DFT results

According to PET-OMat-S (machine-learned potential), Ir2ZnAl (P4/mmm) has a modulus of rigidity (Hill average) of 103.3 GPa, a Young's modulus (Voigt–Reuss–Hill average) of 266.4 GPa, an elastic modulus C11 of 335.1 GPa, an elastic modulus C12 of 151.4 GPa, an elastic modulus C13 of 154.6 GPa and an elastic modulus C33 of 308.4 GPa.

At the PET-OMat-S (machine-learned potential) level, VMnFeSn (F-43m) shows a modulus of rigidity (Hill average) of 89.73 GPa, a Young's modulus (Voigt–Reuss–Hill average) of 234.1 GPa, an elastic modulus C11 of 311.9 GPa, an elastic modulus C12 of 143.4 GPa, an elastic modulus C44 of 93.60 GPa and a polycrystalline Poisson's ratio ν (Hill average) of 0.304.